Q: What does GGA-PBEsol give for Sr2OTe(1 1 0) (space group No. 63) (12.2 Å thin film)?
A: The surface formation energy is 0.68 J/m^2.